amorphous Ga-Zn-O with Ga:Zn = 1:1, Zn atom (bonded to 4 O; 3.63 Å from the defect) at an O vacancy holding two H (charge 0; as two H on metals; the missing O was bonded to 2 Ga and 1 Zn; nearest metals Ga at 1.7 Å, Ga at 2.9 Å, Ga at 3.1 Å, Zn at 3.6 Å and Ga at 3.7 Å) by r2SCAN meta-GGA (remark: such values missed their lab check; a learned potential made the glass; includes a lasting rearrangement of the glass) → ⁶⁷Zn NMR quadrupolar coupling parameter C_Q 23.3 MHz, asymmetry ηQ of the quadrupole coupling tensor 0.50
gaseous V(OH)(OEt)3, name: triethoxo(hydroxo)vanadium by PBE0-D3(BJ)//ωB97X-D3(BJ) (remark: not checked against measurements) → vertical IE 7.56 eV, adiabatic IE 6.82 eV, EA_vert 0.34 eV, adiabatic electron affinity (AEA) 1.26 eV, vertical electron detachment energy of the anion 1.98 eV
Zn-substituted polar orthorhombic Hf0.5Zr0.5O2 with Zn on 3.12% of cation sites and 1.56% of the O sites vacant to compensate it, (111) film, -2% biaxial strain, Zr16Hf15ZnO63 SQS cell, homogeneous polarization switching via Pbcm with O crossing the cation planes by DFT-LDA (remark: the same calculation in r2SCAN+rVV10 missed its lab check; real films switch at far lower fields) → intrinsic coercive field for forward switching, from the steepest slope of the energy path 16.8 MV/cm, intrinsic Ec from the steepest slope of the path (backward) 16.1 MV/cm
clean GaAs(110) slab, surface As atom (bonded to 3 Ga, and to B of the adsorbate; 0.2 Å below the adsorbate-free surface's top heavy atom) beside intact adsorbed BF3, surface concentration Γ = 0.74 nm⁻² by HSE06 ΔSCF on r2SCAN+rVV10 geometries (remark: its lab check passed, but had no case like this) → ΔBE(As 3d5/2) vs. the substrate peak 0.15 eV
Ni (nickel) (Fm-3m), step edge parallel to [011] between (100) terraces, no reconstruction, monolayer-high, from the (7 -1 1) vicinal surface with 8.6 Å wide terraces by LDA on rescaled PBEsol geometries (remark: the same calculation in r2SCAN+rVV10 missed its lab check) → energy to form one repeat length of step edge 218 meV, ledge energy per unit length 90.1 meV/Å
C (Fd-3m), Be on C's site next to O on C's site, charge -1, Cs symmetry, atom: the defect's Be, with 1 O and 3 C as neighbours by PBEsol at r2SCAN's lattice → ωE (stiffest axis, all other atoms clamped) 991 cm^-1
Pca2₁ ZrO2 with Sr on 6.25% and Ta on 12.5% of the cation sites, fully relaxed, single Zr26Ta4Sr2O64 SQS by r2SCAN meta-GGA (remark: not checked against measurements) → a-axis lattice parameter 5.303 angstrom, lattice constant b 5.081 angstrom, cell length c 5.134 angstrom
amorphous In-Zn oxide (In:Zn = 5:1), O atom (bonded to 3 In; 3.49 Å from the defect) at interstitial H (charge -1; as H on metal; nearest metals In at 1.9 Å, In at 1.9 Å, In at 2.3 Å, In at 3.0 Å and Zn at 3.6 Å) by r2SCAN meta-GGA (remark: such values missed their lab check; a learned potential made the glass; usually not the lowest form at this charge) → oxygen-17 quadrupolar coupling C_Q 5.23 MHz, asymmetry ηQ of the quadrupole coupling tensor 0.33
non-crystalline In–Ga–Zn oxide with [In]:[Ga]:[Zn] = 3:2:1, O atom (bonded to 4 In; 3.17 Å from the defect) at interstitial H (charge -1; as H on metal; nearest metals In at 1.8 Å, In at 2.2 Å, Ga at 3.0 Å, Zn at 3.6 Å and In at 3.7 Å) by r2SCAN meta-GGA (remark: such values missed their lab check; a learned potential made the glass; usually not the lowest form at this charge; includes a lasting rearrangement of the glass) → oxygen-17 quadrupolar coupling C_Q -3.00 MHz, asymmetry ηQ of the quadrupole coupling tensor 0.60
heavily carbon-doped InN (P63mc, 6.25% of the indium replaced, 2.0×10²¹ dopant atoms/cm³), dopants neutral and periodically arranged, cell fixed at undoped r2SCAN, Wyckoff site symmetry m, no SOC by LAK on r2SCAN geometries (remark: not checked against measurements; the host is distorted throughout the cell) → Fermi energy measured from the bottom of the conduction band for rigid filling of the undoped host bands with as many electrons 2.016 eV, rigid-band density of states at the Fermi level of the undoped host at the same electron concentration 2.9e+21 per eV per cm³
Si2H6 adsorbed on bare hexagonal La2O3(0001), coverage 0.83 per nm², intact by r2SCAN+rVV10 (remark: at best metastable, as a reacted form is lower in r2SCAN+rVV10) → E_def,surf 0.55 eV, deformation energy of the adsorbate 2.01 eV, interaction energy between the deformed adsorbate and the deformed surface -3.28 eV, nonlocal dispersion contribution to the adsorption energy -0.31 eV
α-cristobalite SiO2(101) surface with 4.9 single silanol groups/nm², reaction In-O-H* + Ti(OMe)4 → In-O-Ti(OMe)3* + MeOH (next cycle's ligand exchange; following O-H* + InMe3 → O-InMe2* + CH4 and then O-InMe2* + H2O → O-InMe(OH)* + CH4 and then O-InMe(OH)* + H2O → O-In(OH)2* + CH4; the grafted In is bonded to one O and one OH of the surface), 1.63 nm² surface cell by HSE06-D3(BJ)//r2SCAN+rVV10 (remark: not checked against measurements; the starting surface has a lower form) → E_ads before reaction (negative = bound) -2.00 eV, reaction energy after byproduct desorption, relative to the separated reactants -0.46 eV, energy of the separated products relative to the separated reactants for the best site identified -1.04 eV, pre-desorption reaction energy E_rxn (vs. separated reactants) -1.54 eV, energy of desorption of the volatile reaction product 1.08 eV
the reaction Mo(CH2CHCH2)4* → Mo(CH2CHCH2)3(CH2CHCH)* + H* on Mo(110) precovered with 11.4 H per nm², 1.75 nm² cell by r2SCAN+rVV10//rev-vdW-DF2 (remark: the same calculation in rev-vdW-DF2 missed its lab check on clean surfaces' barriers) → activation energy from the adsorbed reactant 0.38 eV
gas-phase ligand-exchange reaction CrO2Cl2 + SiH(CH3)3 → CrH(O)2Cl + SiCl(CH3)3 by PBE0-D3(BJ)//ωB97X-D3(BJ) (remark: not checked against measurements) → activation enthalpy ΔH‡ at 298 K for the singlet pathway from isolated reactants 61.6 kJ mol⁻¹
amorphous In2O3, O atom (neighbours In at 2.15 Å (which has 5 O), In at 2.16 Å (6 O), In at 2.25 Å (4 O), In at 2.34 Å (5 O); 2.33 Å from the defect) at an O vacancy (charge 0; the missing O was bonded to 4 In; nearest metals In at 1.7 Å, In at 2.2 Å, In at 2.3 Å, In at 2.6 Å and In at 3.8 Å) by HSE06 on r2SCAN geometries (remark: such values missed their lab check; a learned potential made the glass; it may ionize in a larger cell; includes a lasting rearrangement of the glass) → oxygen-17 quadrupolar coupling C_Q -3.02 MHz, asymmetry ηQ of the quadrupole coupling tensor 0.20
beta-Si3N4 (0001) (clean surface), F atom (bonded to Si; the higher in binding energy of 2 such) of intact adsorbed SiF4, surface concentration Γ = 0.67 nm⁻² by r2SCAN ΔSCF on r2SCAN+rVV10 geometries (remark: not checked against measurements; the surface is metastable, as it has a lower form; partly dissociated, with a bond stretched by over 18%; at best metastable, as a reacted form is lower) → chemical shift ΔEb of the fluorine 1s binding energy relative to fluorine bonded to silicon in SiF4 vapour -1.20 eV, ΔBE_initial(F 1s) vs. F bonded to Si in SiF4(g) 0.30 eV, core-hole screening part of the F 1s CLS relative to F bonded to Si in an isolated SiF4 molecule -1.50 eV
o-Hf0.5Zr0.5O2(100) on a-SiO2, Hf atom (bonded to 6 O at 2.10 to 2.20 Å; 2.1 Å from the defect's centre; 3.6 Å into the orthorhombic Hf0.5Zr0.5O2 from the interface) at an O vacancy (charge 0; 4.5 Å into the orthorhombic Hf0.5Zr0.5O2 from the interface) in a stack by r2SCAN ΔSCF on HSE06 geometries (remark: atoms' shifts narrowly missed their lab check; one small model of the interface; the alloy is an ordered stand-in; the frozen core made Hf's shifts 21% too large in test molecules) → change in the same atom's Hf 4f binding energy on introducing the defect -0.45 eV
Pca2₁ ZrO2 with Ba on 6.25% and Ta on 12.5% of the cation sites, σ = 0, Zr26Ta4Ba2O64 SQS (one configuration), homogeneous P reversal through P4_2/nmc by r2SCAN meta-GGA (remark: not checked against measurements) → energy barrier to polarisation reversal, ΔEb 27.1 meV per formula unit, total energy change on polarization reversal with the dopant configuration frozen -17.1 meV per formula unit, switched charge density along c divided by two (Ps) 48.2 μC/cm2
breakdown of CHCHCCCHCHCCH already adsorbed on rhodium (100) into CHCCHCHCC* and C2H2* by r2SCAN+rVV10//rev-vdW-DF2 (remark: the same calculation in rev-vdW-DF2 missed its lab check) → activation energy from the adsorbed reactant 1.02 eV
V_O–F complex near the a-HfO2/a-InGaZnO4 interface, 2.0 Å from interface 2 on the amorphous InGaZnO4 side by HSE06 hybrid DFT (remark: one site in one model; a nearby site is lower; a lower state of another sort isn't counted; a lower structure may be missing; not checked against measurements) → binding energy Eb referenced to an isolated F atom, positive for a bound state, for the Fermi level at the valence band maximum of amorphous InGaZnO4 1.97 eV, Eb(F) at EF = midgap of a-InGaZnO4 (vs. free F atom, Eb > 0 means bound) 3.28 eV, energy required to remove the F atom to a free atom, with the Fermi level at the CBM of amorphous InGaZnO4 4.59 eV
non-crystalline In–Ga–Zn oxide with [In]:[Ga]:[Zn] = 1:4:1, Ga atom (bonded to 5 O and 1 H; to 6 O without the defect; 1.93 Å from the defect) at an O vacancy holding one H (charge -1; as H on metal; the missing O was bonded to 1 In and 3 Ga; nearest metals Ga at 1.8 Å, Ga at 2.0 Å, In at 2.5 Å, Ga at 2.5 Å and Ga at 3.1 Å) by r2SCAN meta-GGA (remark: not checked against measurements; a learned potential made the glass; metals trap two of the electrons, and in HSE06 such forms are almost never as stable as charge +1; without the cell's charged background, about 0.2 eV higher per unit of positive charge; with the core hole its sign may differ) → Ga 1s BE shift (initial state only) vs. mean Ga BE of the defect-free film -0.19 eV, initial-state contribution to the Ga 1s binding energy shift, referenced to the same atom with no defect present 0.36 eV
antipolar orthorhombic (Pbca) ZrO2 with Sc on 12.5% of the cation sites and compensating vacancies on 3.12% of the O sites, clamped to the polar phase's (001) plane at 0% biaxial strain, in its own lowest orientation, one quasi-random Zr28Sc4O62 cell by r2SCAN meta-GGA (remark: not checked against measurements) → computed E_gap (counting any defect levels) 4.13 eV
4H-carborundum (P6_3mc), Al_Si-Cl_C pair, 4H polytype, charge +2, on the Si site with 4 C at 1.88 to 1.89 Å and the C site with 4 Si at 1.89 Å, atom: Al with 3 C at 1.91 Å and 1 Cl at 2.38 Å, part of the defect by r2SCAN ΔSCF (remark: such values missed their lab check, which had only other elements) → Al 2p core-level binding energy shift relative to substitutional Al on the Si site in charge state -1 1.98 eV, initial-state term of ΔEB(Al 2p) (reference: Al on the Si site, defect charge -1) 1.91 eV, Al 2p XPS shift due to final-state effects (referenced to aluminum substituting for silicon in the -1 charge state) 0.07 eV
Ti–O bond cleavage in the titanium silicate cluster model TiF3–OSi(OH)3 by aqueous H2O2 with the reagent's O–O bond left intact, explicit solvation by 3 further H2O, 1 mol dm⁻³ etchant, mechanism in which the metal first coordinates the new ligand by ωB97M-V/SMD//B3LYP-D4 (remark: this method missed its lab check; the metal has fewer neighbors than in many solids, so may react far more easily than its film; the metal may hold too few waters; ωB97M-V's barriers on metals are below measured ones; forms with a further bridge, which can be much lower, were left out) → maximum Gibbs energy rise from the reactants or any minimum to a later transition state at 25 °C 33.8 kJ mol⁻¹, log10 of the Eyring rate constant per bond (s⁻¹) at 25 °C and 1 M etchant 6.9